When one added water molecule (whole or as two hydroxyls) in amorphous InGaZnO4 (cooled at 3 K/ps) is calculated with DFT-HSE06 (remark: a learned potential made the glass; not checked against measurements, and a related check on crystals missed), the standard deviation over sites beside voids of the energy as two hydroxyls less that as the whole molecule is 0.44 eV.
When an In atom (bonded to 3 Cl, and to O of the surface) of intact adsorbed InCl3 on amorphous SiO2 bearing 4.1 OH groups per square nanometer (coverage = 0.69/nm2) is calculated with HSE06 ΔSCF on r²SCAN+rVV10 geometries (remark: not checked against measurements; one small patch, and a learned potential made the glass; the surface is metastable, as it has a lower form), the core-level In 3d5/2 binding-energy shift (relative to In bonded to 3 Cl in gaseous InCl3) is -1.55 eV.